compound; symmetry; system; functional; average electron effective mass [m₀]; observed
zinc blende indium phosphide; F-43m; 4 GPa; SCAN; 0.09; InP (cubic, F-43m) at ambient pressure: electron mass 0.08 m_e
tetragonal BeHgS2; P-4m2; -; GLLB-SC; 0.21; -